First-principles data

When orthorhombic Co₄MgCaO₈ (Amm2) is calculated with PW91 (remark: doubtful), the conduction-band effective mass is 4.37 m0. We ran DFT-PBEsol on Hf2SnGeO8 (Pm) and found that its conduction-band effective mass is 0.43 m0. We ran DFT-PBEsol on Zn3CdTeSe3 (R3m) and found that its conduction-band effective mass is 0.08 m0. When Mo2S3Te (Cm) is calculated with PBE+D3(BJ) (remark: doubtful), the conduction-band effective mass is 0.56 m0. When triclinic NbSe₂Br₂ (P-1) is calculated with PBE+D3(BJ), the conduction-band effective mass is 1.20 m0. We ran rev-vdW-DF2 on an isolated sheet of monoclinic SnZrS₄ (P2/m) (1 layer thick) (remark: doubtful: the gap is so narrow that the bands may be inverted) and found that its conduction-band effective mass is 0.37 m0. When GeSb2Se4 (R3m) is calculated with rev-vdW-DF2 (remark: doubtful: the gap is so narrow that the bands may be inverted), the conduction-band effective mass is 0.16 m0. We ran DFT-PBE on hexagonal Ca₄Cd₄AsP₃Cl₄ (P-6m2) (remark: doubtful: the gap is so narrow that the bands may be inverted) and found that its conduction-band effective mass is 0.03 m0. When LiZnSb (F-43m) is calculated with PBEsol+D3(BJ), the conduction-band effective mass is 0.29 m0. When Sr2HfTiO6 (I4/m) is calculated with SCAN (remark: doubtful), the conduction-band effective mass is 0.80 m0. We ran PBE+D3(BJ) on an isolated sheet of hexagonal Ga₂TeSe (P6₃mc) (4L) (remark: doubtful) and found that its conduction-band effective mass is 0.15 m0. We ran PBE+D3(BJ) on CdI2-type HfS₂ and found that its conduction-band effective mass is 0.56 m0. When ZrWO5 (Cc) is calculated with DFT (LDA), the conduction-band effective mass is 1.17 m0. We ran MS2 on monoclinic Pb₄Cs₄Br₁₁Cl (Pm) and found that its conduction-band effective mass is 0.72 m0. When orthorhombic TiZrAl₄O₁₀ (Amm2) is calculated with DFT-PBEsol, the conduction-band effective mass is 3.83 m0. We ran DFT-PBE on ZnCdSn2O6 (R3) and found that its conduction-band effective mass is 0.18 m0.